formula; symmetry; case; functional; remark; result
MoGaAs; I4mm, No. 107; -0.8% biaxial strain in the (110) plane; GGA-PBEsol; -; "density of states N(E) averaged over approximately EF ± 0.2 eV 0.217 states/eV per atom; average electron speed at the Fermi level 3.570 10⁵ m/s; ΔE vs. the undeformed cell 2.399 meV/atom; half-trace of the in-plane stress tensor (compression negative) -3.305 GPa"
TaNb₃TiN₅; R3m, No. 160; at 4 GPa; GGA-PBEsol; -; density of states N(E) averaged over approximately EF ± 0.2 eV 0.434 states/eV per atom
Au₂AgSn; C2/m, No. 12; at 0.5 GPa; GGA-PBE; -; "density of states N(E) averaged over approximately EF ± 0.2 eV 0.274 states/eV per atom; average electron speed at the Fermi level 10.36 10⁵ m/s"
LiCaGa₂; F4̄3m, No. 216; on the lattice of LiCaPb2; GGA-PBE; -; "density of states N(E) averaged over approximately EF ± 0.2 eV 0.737 states/eV per atom; average electron speed at the Fermi level 5.577 10⁵ m/s"
ZrTiN2; R-3m; -; LDA (VWN); -; "density of states N(E) averaged over approximately EF ± 0.2 eV 0.405 states/eV per atom; average electron speed at the Fermi level 6.604 10⁵ m/s"
Mg₂PtZn; P4/mmm, No. 123; on the lattice of Li2PtZn; GGA-PBE; -; density of states N(E) averaged over approximately EF ± 0.2 eV 0.297 states/eV per atom
WMoN; I4₁md, No. 109; -1% uniaxial strain along [110]; LAK; -; density of states N(E) averaged over approximately EF ± 0.2 eV 0.573 states/eV per atom
VWC₂; Pmm2, No. 25; -; optB88-vdW; -; "density of states N(E) averaged over approximately EF ± 0.2 eV 0.761 states/eV per atom; average electron speed at the Fermi level 2.927 10⁵ m/s"
Sr2PbSnO6; P4/mmm; on the lattice of Ba2PbSnO6; GGA-PBEsol; doubtful; density of states N(E) averaged over approximately EF ± 0.2 eV 0.056 states/eV per atom
rock salt CdO; -; at 6 GPa; GGA-PBE; doubtful; density of states N(E) averaged over approximately EF ± 0.2 eV 0.039 states/eV per atom
Ta₄MoC₅; R3̄m, No. 166; +1.5% biaxial strain in the (10-10) plane, other dimensions held; GGA-PBEsol; -; "density of states N(E) averaged over approximately EF ± 0.2 eV 0.370 states/eV per atom; ΔE vs. the undeformed cell 11.67 meV/atom; half-trace of the in-plane stress tensor (compression negative) 11.62 GPa"
NiS; R3m, No. 160; on the lattice of NiSe; DFT-LDA; -; density of states N(E) averaged over approximately EF ± 0.2 eV 0.605 states/eV per atom